{"formula": "Si2N2O", "case": "recoiling O atom, sinoite structure, axes c < b < a, bonded to 2 Si, 200-atom cell at 0 K, kicked about 3° off [0-10], 100° from pointing at a bonded neighbour, one trajectory after a recoil of 13.1 eV", "xc": "r2SCAN meta-GGA", "remark": "not checked against measurements", "maximum potential energy along the trajectory relative to the perfect crystal [eV]": 11.73}
{"formula": "HfO2", "case": "recoiling O atom, monoclinic baddeleyite structure, axes a < b < c, β = 99°, bonded to 4 Hf, 192-atom cell at 0 K, kicked along [0.17 -1 0.28], 30° from pointing at a bonded neighbour, on a line that passes 1.1 Å from the Hf atom 1.9 Å ahead, one trajectory after a recoil of 35.7 eV", "xc": "r2SCAN molecular dynamics", "ΔE_pot at 2.71 fs (relative to the pristine crystal) [eV]": 3.58, "ΔE_pot at 3.81 fs (relative to the pristine crystal) [eV]": 8.03, "ΔE_pot at 5.53 fs (relative to the pristine crystal) [eV]": 17.24, "ΔE_pot at 8.27 fs (relative to the pristine crystal) [eV]": 17.29, "ΔE_pot at 12.26 fs (relative to the pristine crystal) [eV]": 12.32, "ΔE_pot at 19.14 fs (relative to the pristine crystal) [eV]": 17.45}
{"formula": "AlN", "sg": "P63mc", "case": "recoiling N atom, wurtzite structure, bonded to 4 Al, 192-atom cell at 0 K, kicked about 3° off the line of one of its bonds, away from that neighbour, 68° from pointing at a bonded neighbour, 106° from the c axis, on a line that passes 1.4 Å from the N atom 4.1 Å ahead, one trajectory after a recoil of 22.6 eV", "xc": "r2SCAN molecular dynamics", "ΔE_pot at 2.55 fs (relative to the pristine crystal) [eV]": 1.41, "ΔE_pot at 3.83 fs (relative to the pristine crystal) [eV]": 2.60, "ΔE_pot at 5.14 fs (relative to the pristine crystal) [eV]": 3.89, "ΔE_pot at 7.88 fs (relative to the pristine crystal) [eV]": 6.90, "ΔE_pot at 11.63 fs (relative to the pristine crystal) [eV]": 11.02, "ΔE_pot at 17.96 fs (relative to the pristine crystal) [eV]": 13.23}
{"formula": "magnesium monoxide", "sg": "Fm-3m", "case": "Mg PKA, one 39.1 eV recoil event along [-0.03 0.87 1] in a 184-atom cell at 0 K, 6-fold coordinated by O, launched 41° from the vector to a bonded neighbour, initial line of flight passing 0.2 Å from the Mg atom 3.0 Å ahead", "xc": "HSE06 on r2SCAN geometries", "remark": "not checked against measurements", "maximum potential energy along the trajectory relative to the perfect crystal [eV]": 23.94}